Formula  Symmetry  Case  Theory  Remark  Energy of formation [eV]
Ba2Cu4SnSb3  P-4m2  neutral Cu vacancy (site 1 of 3), 30-atom cell, from the pure elements  BEEF-vdW  doubtful: it includes the strain energy of another functional's geometry  0.27